First-principles data

r²SCAN run on NaMo3Se3 in #176 finished: absorption of a small sphere in water (400 to 700 nm) = 5.7 μm²/μm³, absorption of a small sphere in water (700 to 1350 nm) = 1.0 μm²/μm³
r²SCAN run on CoGe2 in #64 finished: absorption of a small sphere in water (400 to 700 nm) = 9.7 μm²/μm³, absorption of a small sphere in water (700 to 1350 nm) = 6.4 μm²/μm³
r²SCAN run on Y4Au3Si in #25 finished: absorption of a small sphere in water (400 to 700 nm) = 26 μm²/μm³, absorption of a small sphere in water (700 to 1350 nm) = 6.0 μm²/μm³
r²SCAN run on Sc2H4S in #166 finished: absorption of a small sphere in water (400 to 700 nm) = 6.1 μm²/μm³, absorption of a small sphere in water (700 to 1350 nm) = 3.6 μm²/μm³
r²SCAN run on CaNi2Si in R-3m finished: absorption of a small sphere in water (400 to 700 nm) = 24 μm²/μm³, absorption of a small sphere in water (700 to 1350 nm) = 5.5 μm²/μm³
r²SCAN run on Cu2GeSe3 in #157 finished: absorption of a small sphere in water (400 to 700 nm) = 14 μm²/μm³, absorption of a small sphere in water (700 to 1350 nm) = 7.5 μm²/μm³
r²SCAN run on RhB in #62 finished: absorption of a small sphere in water (400 to 700 nm) = 9.7 μm²/μm³, absorption of a small sphere in water (700 to 1350 nm) = 2.2 μm²/μm³
r²SCAN run on CoPd3Pt4 in #139 finished: absorption of a small sphere in water (400 to 700 nm) = 12 μm²/μm³, absorption of a small sphere in water (700 to 1350 nm) = 2.5 μm²/μm³
r²SCAN run on Ir4Pt in #87 finished: absorption of a small sphere in water (400 to 700 nm) = 7.3 μm²/μm³, absorption of a small sphere in water (700 to 1350 nm) = 1.7 μm²/μm³
r²SCAN run on HfRh6SiP3 in P-6 finished: absorption of a small sphere in water (400 to 700 nm) = 11 μm²/μm³, absorption of a small sphere in water (700 to 1350 nm) = 4.5 μm²/μm³
r²SCAN run on LaAs2 in #141 finished: absorption of a small sphere in water (400 to 700 nm) = 16 μm²/μm³, absorption of a small sphere in water (700 to 1350 nm) = 5.2 μm²/μm³
r²SCAN run on Ti3FePd2Al3 in P-62m finished: absorption of a small sphere in water (400 to 700 nm) = 12 μm²/μm³, absorption of a small sphere in water (700 to 1350 nm) = 4.4 μm²/μm³
r²SCAN run on ScMgRh4Ga2 in #123 finished: absorption of a small sphere in water (400 to 700 nm) = 15 μm²/μm³, absorption of a small sphere in water (700 to 1350 nm) = 5.7 μm²/μm³
r²SCAN run on Ca4Ir8As7 in #11 finished: absorption of a small sphere in water (400 to 700 nm) = 16 μm²/μm³, absorption of a small sphere in water (700 to 1350 nm) = 6.5 μm²/μm³
r²SCAN run on CaCuAs2 in #63 finished: absorption of a small sphere in water (400 to 700 nm) = 19 μm²/μm³, absorption of a small sphere in water (700 to 1350 nm) = 5.4 μm²/μm³
r²SCAN run on Ti2CoIr2AuAl2 in #115 finished: absorption of a small sphere in water (400 to 700 nm) = 9.7 μm²/μm³, absorption of a small sphere in water (700 to 1350 nm) = 4.9 μm²/μm³